{"formula": "a-Al2O3 with an OH site density of 7.2 sites/nm²", "case": "reaction MoF6 → MoF5* + F* at a full inhibitor layer of butylphosphonic acid (bound by BuPO3H2 + OH* → PC4H10O3* + H2O; 5.4 per nm²), less one molecule per cell,, 1.11 nm² supercell", "xc": "HSE06-D3(BJ)//r²SCAN+rVV10", "remark": "not checked against measurements; a higher saddle may lie on the way; an unconfirmed saddle; one patch of a glass that a learned potential made; the reference layer relaxed to a lower form; the slab has a lower form", "change in transition-state energy due to the inhibitor (inhibited − uninhibited, most favorable site on each) [eV]": 1.31}